Calculations on initially bare α-Al2O3(1-102), after replacing 4.1 O per nm² by S (A = 1.22 nm² per surface cell) with r²SCAN+rVV10 yield a mean atoms-in-molecules (AIM) charge by Bader partitioning for added S with Al coordination number 2 of -1.54 e and a d(S-Al), mean for added S bonded to 2 Al of 2.251 Å.

With rev-vdW-DF2, we obtain for Ru(chd)(CO)3 adsorbed on Ru(10-15) precovered with 5.9 CO per nm² (1.69 nm² cell, chd: 1,3-cyclohexadiene) (remark: this method missed its lab check on clean surfaces; an adsorbed state may be short-lived; it may split as it lands; it binds differently on the clean surface) an E_ads − E_ads(clean surface), positive if weaker of 0.51 eV.

With HSE, we obtain for B on Si's site next to S on C's site in 4H-SiC (space group P63mc) (4H polytype, charge 0, spin 1/2, on the hexagonal site of C and the hexagonal site of Si, about Cs symmetry, nucleus: S with 1 B at 2.09 Å and 3 Si at 2.18 to 2.23 Å, part of the defect, 2.23 Å from the atom with the most spin) (remark: the cell is far too small for this state; sensitive to the k-mesh; the isotropic part lacks core polarization) a sulfur-33 hyperfine interaction principal value closest to zero of 50.6 MHz, a ³³S principal hyperfine coupling constant of intermediate magnitude of 51.9 MHz and a largest-magnitude principal value of the ³³S hyperfine tensor of 56.3 MHz.

Calculations on the (C_Si + Zr_Si) complex in alpha-quartz SiO2 (charge +1, spin 1/2, about C1 symmetry, nucleus: Si with 4 O at 1.60 to 1.63 Å, 3.4 Å from the atom with the most spin) with PBEsol on HSE06 geometries (remark: the isotropic part lacks core polarization) yield a ²⁹Si Fermi contact term of 1.91 MHz and a ²⁹Si dipolar hyperfine coupling T (A∥ = a_iso + 2T) of -0.57 MHz.

With PBEsol on r²SCAN+rVV10 geometries, we obtain for (La, N) co-substituted perovskite SrZrO3 (1 La on Sr sites and 1 N on O sites per 8 formula units) (lowest in energy of the configurations tested, no applied stress, space group Pm, referred to pseudocubic axes a ≤ b ≤ c) (remark: not checked against measurements) an average Born effective charge of N along the a axis of -2.47 e, a bb component of the Born effective charge tensor averaged over N sites of -2.88 e and a mean Born effective charge Z*cc of N of -5.32 e.

Calculations on the reaction Ir(CH2CHCH2)(CO)3* + O* → Ir(CH2CCH2)(CO)3* + OH* on Ir(111) precovered with 7.4 O per nm² (1.61 nm² cell) with RPBE//rev-vdW-DF2 (remark: the barrier may be far too high, as the path may not begin at the reactant's lowest pose; the clean surface was searched harder than the layer; the clean surface's cell may differ in width) yield a change in apparent activation energy relative to the clean surface, both measured from the gas phase of 2.30 eV.

With r²SCAN+rVV10, we obtain for the etch reaction GeO2(s) + 4 HCOOH(g) → Ge(HCOO)4(g) + 2 H2O(g) of crystalline GeO2 (space group P42/mnm) an overall reaction energy per atom removed of 0.95 eV.

With GGA-PBEsol, we obtain for the band of the C-H stretch of CH3 bonded to C (the higher in wavenumber of 2 such; one mode per cell) at the reacting site after the step O-H* + AlEt3 → O-AlEt2* + C2H6 on hydroxylated (-111) surface of monoclinic HfO2 with 2.3 terminal OH/nm² and 2.3 bridging OH/nm² (A_cell = 1.3 nm²) (remark: not checked against measurements; the product may have lower forms; rough, from few k-points) an in-plane infrared intensity Ix + Iy per cell of 10 km/mol.

Calculations on an O atom (bonded to 3 Ga; 2.95 Å from the defect) at an O vacancy with one H 3.9 Å away (charge +1; as H on metal; the missing O was bonded to 3 Ga; the metals nearest to the vacant site are Ga at 1.8 Å, Ga at 2.1 Å, Ga at 2.4 Å, Ga at 2.9 Å and Ga at 3.2 Å) in amorphous ternary oxide containing gallium and zinc in a mole ratio of 5 to 1 with HSE06 on r²SCAN geometries (remark: such values missed their lab check; a learned potential made the glass) yield a C_Q(¹⁷O) of 5.67 MHz.

Calculations on an O atom (bonded to 4 In at 2.14 to 2.20 Å) in amorphous In2O3 (a-In2O3) (quenched sample no. 6, free of defects) with HSE06 on r²SCAN geometries (remark: such values missed their lab check; a learned potential made the glass) yield a C_Q(¹⁷O) of 1.59 MHz.

Calculations on Ir in place of one Si atom in the top plane of the Si-terminated NiSi2(111) surface (Ir relaxes off the site) with r²SCAN+rVV10 on rescaled rev-vdW-DF2 geometries (remark: the same calculation in rev-vdW-DF2 missed its lab check on pure metals) yield a substitution energy E_sub (Ir on the Si site, elemental solid reference states) of 0.84 eV and a seg. energy (ref. like site at depth 4.6 Å, negative favors this site) of 0.76 eV.

Calculations on a free-standing 4-cation-layer (0001) slab of hexagonal P-3m1 La2O3 (Miller-indexed on a 3.9 × 3.9 × 6.1 Å cell, 2×2 surface supercell, 1 × (1 O → 2 Cl) on each face per 53 Å² cell) with r²SCAN on r²SCAN+rVV10 geometries (remark: not checked against measurements; the film left that phase as it relaxed, and what it became depends on the search) yield a slab excess energy over the bulk crystal and isolated HCl and H2O at 0 K, divided by the combined area of both faces of 0.022 J m-2, an energy relative to the bulk hexagonal (P-3m1) phase and free HCl and H2O at 0 K of 9.3 meV per cation, an E(products) − E(reactants) per O replaced by 2 Cl when the clean slab reacts with HCl and liberates H2O of -2.565 eV and an absolute difference in E_vac between the top and bottom surfaces of 0.00 eV.

With rev-vdW-DF2, we obtain for the deposition of ScSi(s) from ScBr3(g) and 5/2 SiH3Cl(g), releasing 3/2 SiBr2(g), 5/2 H2(g) and 5/2 HCl(g) (remark: this method missed its lab check, putting depositions too far uphill) an electronic energy of reaction of 4.00 eV, a free energy change of the reaction at 200 °C, 1 bar of each gas of 2.24 eV, a free energy change of the reaction at 300 °C, 1 bar of each gas of 1.91 eV and a free energy change of the reaction at 400 °C, 1 bar of each gas of 1.57 eV.

With HSE06 on r²SCAN geometries, we obtain for an O vacancy holding one H (charge 0; as H on metal; the missing O was bonded to 2 Ga and 2 Zn; nearest metals Zn at 1.8 Å, Ga at 2.1 Å, Zn at 2.6 Å, Ga at 2.8 Å and Zn at 3.1 Å) in amorphous Ga-Zn oxide (Ga:Zn = 1:1) (remark: not checked against measurements; a learned potential made the glass; it may ionize in a larger cell; this form is never the stable one in HSE06) a standard deviation of the complete electron paramagnetic resonance line shape from hyperfine coupling to indium, gallium and hydrogen nuclei of 106.7 mT, a standard deviation of the complete electron paramagnetic resonance line shape from hyperfine coupling to all indium, gallium and hydrogen nuclei but the single largest contributor of 6.0 mT and a spin-density participation ratio normalised to a cell of about 160 atoms of 0.033.

With r²SCAN+rVV10, we obtain for the band of the antisymmetric C-H stretch of CH3 bonded to Al (2 modes per cell) at the reacting site after the step AlMe3 → AlMe2* + Me* on Rh(111) with no preadsorbed species (A_cell = 1.0 nm²) (remark: such values missed their lab check in r2SCAN+rVV10; the product may have lower forms) an intensity-weighted harmonic frequency ΣI_iω_i/ΣI_i of 3094 1/cm, a Morse estimate of the anharmonic vibrational wave number of 2967 1/cm and a harmonic frequency ω of the deuterated analog (D for H) of 2288 1/cm.

With HSE, we obtain for a K_Mo center in 2H-MoTe2 (space group P6_3/mmc) a zero-phonon energy for hole capture at a centre of charge -2 of 0.68 eV, a lattice reorganization energy λ (h⁺ capture, initial q = -2) of 0.05 eV, a photoluminescence peak energy for radiative recombination of a valence-band hole with the defect in charge state -2 of 0.63 eV and a luminescence band width at 300 K for capture of a hole by the defect with charge -2 of 0.12 eV.

Calculations on the nearest metal to an H on metal at an O vacancy holding one H (charge +1) in a-In–Ga–Zn–O with cation ratio In:Ga:Zn = 10:1:1 with HSE06 ΔSCF on r²SCAN geometries (remark: not checked against measurements; a learned potential made the glass; some sites aren't minima in HSE06) yield an intersite spread in the chemical shift of the Ga 2p photoelectron binding energy (1σ, restricted to the 6 sites where that atom is Ga) of 0.29 eV.

With rev-vdW-DF2, we obtain for SiI4* → SiI3* + I* on Si-terminated ZrSi2(021) (c < a < b) (remark: it probably has a faster way to split) a transition-state Si–I bond length for the bond being broken of 3.29 Å, a ν_imag of the transition state (magnitude, slab frozen) of 39 1/cm, a Q_ads^TS (Bader, net) of -0.69 e and a ZPE difference between transition state and initial state of -0.01 eV.

With rev-vdW-DF2, we obtain for SiH3N(CH3)2 adsorbed on Ru/Si-terminated CsCl-type RuSi(110) precovered with 6.2 CO per nm² (lateral cell area: 0.97 nm²) (remark: this method missed its lab check on clean surfaces; the surface itself rearranges; an adsorbed state may be short-lived; it may split as it lands) an E_ads − E_ads(clean surface), positive if weaker of 0.66 eV.

With PBE0-D3(BJ)//ωB97X-D3(BJ), we obtain for the ligand redistribution MoHF5(g) + AlH3(g) → MoH2F4(g) + AlH2F(g) (remark: not checked against measurements; a species has a lower, rearranged form) a ΔH of reaction at 298 K of -130.3 kJ/mol.

Calculations on a single Bi adatom on bare CoSi2(111), ending in a Si-Co-Si trilayer with r²SCAN+rVV10 (remark: this method missed its lab check on metal adatoms) yield an energy change on adsorbing an isolated atom on the surface (negative if bound) of -3.801 eV.

Calculations on an ordered monolayer of the amine C4H11N (R-NH2 → RNH2*, R = butyl) on bare (111)-oriented silver surface with rev-vdW-DF2 (remark: this kind of calculation missed its lab check; at one density or more, not every molecule is bonded to the surface) yield a grafting density giving the lowest per-molecule energy (of 3.97, 4.63 and 5.56) of 3.97 molecules/nm².

Calculations on the gas-phase dissociative ionization e⁻ + Rh(Me-amd) → Rh⁺ + Me-amd + 2 e⁻ (Me-amd: N,N'-dimethylacetamidinato) with CCSD(T)//ωB97X-D3(BJ) (remark: not checked against measurements; a large triples correction; a ground state's spin is unsure; spin-contaminated; an atom's spin-orbit lowering may be too small) yield a thermochemical threshold at 0 K of 10.47 eV.

With PBE0-D3(BJ)//ωB97X-D3(BJ), we obtain for the protonolysis reaction RhCl3 + CH3C(O)OH → Rh(CH3C(O)O)Cl2 + HCl in the gas phase (remark: the same calculation in ωB97M-V missed its lab check on transition metals' reaction enthalpies; a ground state's spin is unsure) a ΔH of reaction at 298 K of -34.8 kJ/mol.

With optB88-vdW//rev-vdW-DF2, we obtain for the reaction HCOOH* → COOH* + H* on Mo(110) precovered with 4.5 N(CH3)2 per nm² (1.12 nm² cell) (remark: the same calculation in rev-vdW-DF2 missed its lab check on clean surfaces' barriers; the layer rearranges into a higher form than its reference, and a lower one may exist) an activation energy from the adsorbed reactant of 0.35 eV, a reverse activation barrier from the separately adsorbed products of 0.97 eV and a change in apparent activation energy relative to the clean surface, both measured from the gas phase of 0.51 eV.

Calculations on an O atom (bonded to 1 Ga and 2 Zn; 3.54 Å from the defect) at interstitial H (charge -1; as a hydroxyl; nearest metals Ga at 2.4 Å, Ga at 2.6 Å, Zn at 2.6 Å, Zn at 2.8 Å and Zn at 3.0 Å) in amorphous ternary oxide containing gallium and zinc in a mole ratio of 1 to 2 with HSE06 on r²SCAN geometries (remark: such values missed their lab check; a learned potential made the glass; metals trap two of the electrons, and in HSE06 such forms are almost never as stable as charge +1) yield a C_Q(¹⁷O) of 4.68 MHz.

With rev-vdW-DF2, we obtain for the band of the O-H stretch of OH bonded to Ga (the lower in wavenumber of 2 such; one mode per cell) at the reacting site after the step O-H* + SiMe3(NMe2) → O-SiMe3* + HNMe2 on (OH + H)/GaAs(110) at full coverage (one OH atop each surface Ga, one H atop each surface As) (A_cell = 1.4 nm²) (remark: not checked against measurements; the product may have lower forms) a surface-normal component of the infrared intensity per cell of 4.6 km/mol.

With LAK on r²SCAN geometries, we obtain for an O atom (bonded to 2 In and 2 Zn; 3.85 Å from the defect) at an O vacancy holding two H (charge +2; as one H on metal and a hydroxyl; the missing O was bonded to 2 In and 2 Zn; nearest metals In at 1.9 Å, Zn at 2.1 Å, Zn at 2.2 Å, In at 2.6 Å and Zn at 3.7 Å) in a-In–Ga–Zn–O with cation ratio In:Ga:Zn = 5:1:3 (remark: such values missed their lab check; a learned potential made the glass) a C_Q(¹⁷O) of -1.81 MHz.

With harmonic transition-state theory on r²SCAN+rVV10//rev-vdW-DF2, we obtain for Si3H8* dissociation to SiH3SiH2SiH2* and H* on the Co/Si-terminated CoSi(100) surface at a preadsorbed CH2CHCH2 coverage of 3.4 nm⁻² (lateral cell area: 1.17 nm²) (remark: the same calculation in rev-vdW-DF2 missed its lab check on clean surfaces' barriers; the layer rearranges into a higher form than its reference, and a lower one may exist; it may split as it lands; the slab's lower magnetic state isn't used) a log10(kf/s⁻¹) at 200 °C of 12.8, a log10(kf/s⁻¹) at 300 °C of 12.6 and a log10(kf/s⁻¹) at 400 °C of 12.5.

With r²SCAN, we obtain for N diffusion along the coincidence interface of Cu(111) with Ta-terminated trigonal Ta2N(0001) (13:9 coincidence cell, rotation angle 13.9°, Ta2N strained by -1.2% and -1.2%) (remark: this method missed its lab check; an idealized interface; some host atoms leave their sites in the lowest form; may depend on the cell's width) a migration activation energy Em of the N interstitial along [-101] of 1.26 eV and a migration activation energy Em of the N interstitial along [1-21] of 1.26 eV.

With ωB97X-D3(BJ), we obtain for the ligand redistribution HfH2F2(g) + SiH4(g) → HfH3F(g) + SiH3F(g) a new Hf–H bond length in the first product of 1.85 Å, a Mayer bond order of the first product's new hafnium–hydrogen bond of 0.96, a q_Hf (Hirshfeld, product 1) of 0.81 e, a length of the newly formed Si–F bond in the second product of 1.61 Å, a Si–F Mayer bond order in the second product (new bond) of 1.06 and a Hirshfeld atomic charge of Si in the second reaction product of 0.43 e.

Calculations on the Si–O cleavage reaction Si(CH3)2(OH)–OSiH3 + 2 HF in water (cluster model of low-k OSG) (associative reaction path, 1 M etchant as a preformed complex, 3 added explicit waters) with ωB97M-V/SMD//B3LYP-D4 (remark: this method missed its lab check) yield an electronic complexation energy (reactant complex minus separated reactants) of -32.8 kJ/mol, an electronic energy of TS1 (Si–F bond formation and 4 H transfers) relative to the separated reactants of 16.0 kJ/mol, an E_elec rel. to isolated reactants (INT, adduct) of -12.3 kJ/mol, an electronic energy of TS2 (Si–O bond cleavage and 2 H transfers) relative to separated reactants of 7.3 kJ/mol and a relative electronic energy of the product complex (separated reactants set to zero) of -39.8 kJ/mol.